{"formula": "RuBe₂H₆", "sg": "Fm3̄m", "xc": "a learned potential, on a structure that the potential relaxed and DFT didn't", "MLIP-relaxed volume (no DFT relaxation) [Å^3/atom]": 5.98, "ΔEf with both energy and relaxation from an ML potential instead of DFT [eV per atom]": 0.145, "ΔE_MLIP vs. competing phases (MLIP-relaxed, not DFT-relaxed) [meV/atom]": 288}